First-principles data

hafnium monocarbide (Fm-3m), F at an interstitial site, F takes a site of C and pushes that atom out, under 1 bar of F2, if no compound forms
functional: RPBE on rescaled r²SCAN geometries
remark: not checked against measurements
log10 of the solubility in F atoms per host atom (100 °C): -11.6
log10 of the solubility in F atoms per host atom (400 °C): -7.8
log10 of the solubility in F atoms per host atom (800 °C): -6.0

molybdenum mononitride (Pnma), F at an interstitial site, under 1 bar each of HF and H2, if no compound forms
functional: r2SCAN
remark: not checked against measurements; the defect's cell may have distorted, which slightly raises its energy
log10 of the solubility in F atoms per host atom (100 °C): -62.8
log10 of the solubility in F atoms per host atom (400 °C): -37.2
log10 of the solubility in F atoms per host atom (800 °C): -25.3

divanadium nitride (P-31m), F at an interstitial site, under 1 bar each of HF and H2, if no compound forms
functional: PBEsol on rescaled r²SCAN geometries
remark: not checked against measurements
log10 of the solubility in F atoms per host atom (100 °C): -41.5
log10 of the solubility in F atoms per host atom (400 °C): -25.4
log10 of the solubility in F atoms per host atom (800 °C): -17.8

Ti2AlC (P63/mmc), interstitial F, under 1 bar each of HF and H2, if no compound forms
functional: PBEsol on rescaled r²SCAN geometries
remark: not checked against measurements; beyond the dilute limit, so only a formal value
log10 of the solubility in F atoms per host atom (100 °C): -1.3

RuO2 (P42/mnm), interstitial F, under 1 bar of F2, if no compound forms
functional: r2SCAN
remark: not checked against measurements; run without spin, though r2SCAN would give the crystal moments
log10 of the solubility in F atoms per host atom (100 °C): -28.0
log10 of the solubility in F atoms per host atom (400 °C): -17.2
log10 of the solubility in F atoms per host atom (800 °C): -12.1

niobium(IV) carbide (Fm-3m), F at an interstitial site, F takes a site of C and pushes that atom out, under 1 bar each of HF and H2, if no compound forms
functional: r2SCAN
remark: not checked against measurements; the defect's cell may have distorted, which slightly raises its energy
log10 of the solubility in F atoms per host atom (100 °C): -57.6
log10 of the solubility in F atoms per host atom (400 °C): -33.3
log10 of the solubility in F atoms per host atom (800 °C): -21.9